Calculated properties

With r2SCAN with HSE06 band edges, we obtain for a H interstitial (H_i) in kiddcreekite (Cu6SnWS8) (growth conditions giving the lowest defect formation energy) a formation energy with Fermi level in mid gap of 1.56 eV. With r2SCAN with HSE06 band edges, we obtain for interstitial Cu in delafossite CuScO2 (R-3m) a zero phonon line (hole capture at charge 0) of 2.62 eV, a relaxation energy (hole capture at charge 0) of 0.44 eV, an emission peak if radiative (hole capture at charge 0) of 2.18 eV and an emission width at 300 K (hole capture at charge 0) of 0.40 eV. Calculations on a F substitutional on N (F_N) in α-GaN with HSE06 yield a transition level above valence band (+2/0) of 2.68 eV and a transition level below conduction band (+2/0) of 0.51 eV. Calculations on K migration by the interstitial mechanism in C (Fd-3m) (diamond-cubic, charge +1) with HSE06 yield a migration barrier (in all three dimensions) of 2.62 eV. With HSE06, we obtain for the H–H complex (H_i–H_i) in cuprite Cu2O a metastable transition level above valence band (0/-1) of 1.95 eV and a metastable transition level below conduction band (0/-1) of 0.08 eV. Calculations on a vacancy on the Al sublattice (V_Al) in α-Al4SiC4 (growth environment in which the defect forms most readily, lattice site 2b (1/3, 2/3, 0.3)) with r2SCAN with HSE06 band edges (remark: further charges may be stable) yield a formation energy with Fermi level in mid gap of 2.91 eV. With HSE06, we obtain for the Ti–vacancy complex (Ti_Hf–V_Hf) in hafnon (HfSiO4) a transition level above valence band (0/-2) of 1.80 eV and a transition level below conduction band (0/-2) of 5.44 eV. Calculations on Ba on Hf's site next to N on O's site in monoclinic HfO2 (P21/c) with PBE0 (remark: the host may rearrange around Ba_Hf(0)) yield a binding energy (positive if they attract) (Ba_Hf(0) + N_O(+2) → Ba_Hf–N_O(+2)) of 3.10 eV. Calculations on a Si self-interstitial (Si_i) in high-pressure clinoenstatite (MgSiO3) with r2SCAN with HSE06 band edges yield a transition level above valence band (0/-1) of 5.05 eV, a transition level below conduction band (0/-1) of 1.58 eV, a transition level above valence band (-1/-2) of 6.01 eV and a transition level below conduction band (-1/-2) of 0.63 eV. Calculations on the Li–Mg complex (Li_Al–Mg_Al) in wurtzite AlN (P63mc, hexagonal) with HSE06 yield a net spin moment (charge -1) of 2 μB, a net spin moment (charge -2) of 1 μB and a net spin moment (charge -3) of 0 μB. Calculations on a S substitutional on As (S_As) in Ca3Ge2As4 (P21/c, monoclinic) (Wyckoff position 4e at (0.0, 0.56, 0.75)) with r2SCAN with HSE06 band edges (remark: further charges may be stable) yield a transition level above valence band (+1/-1) of 0.95 eV and a transition level below conduction band (+1/-1) of 0.27 eV. With r2SCAN+rVV10 with HSE06 band edges, we obtain for a vacancy on the Al sublattice (V_Al) in Al2SiTe (I-42d, tetragonal) a unpaired electrons (charge +1) of 0.00, a unpaired electrons (charge -1) of 0.00 and a unpaired electrons (charge -2) of 1. With r2SCAN with HSE06 band edges, we obtain for Li on Be's site in wurtzite BeO (P63mc) (remark: further charges may be stable) a unpaired electrons (charge 0) of 1 and a unpaired electrons (charge -1) of 0.00. With r2SCAN+rVV10, we obtain for a disordered solid solution of Mn0.367Ga0.633Sb (F-43m, cubic) a volume of 28.8 Å³ per atom. Calculations on Ir vacancy in IrP2 (P21/c) with r2SCAN with HSE06 band edges (remark: further charges may be stable) yield a unpaired electrons (charge 0) of 1 and a unpaired electrons (charge -1) of 2. Calculations on a vacancy on the Zn sublattice (V_Zn) in defect chalcopyrite ZnGa2Te4 with r2SCAN+rVV10 with HSE06 band edges yield a transition level above valence band (0/-1) of 0.22 eV, a transition level below conduction band (0/-1) of 1.59 eV, a transition level above valence band (-1/-2) of 0.48 eV and a transition level below conduction band (-1/-2) of 1.32 eV.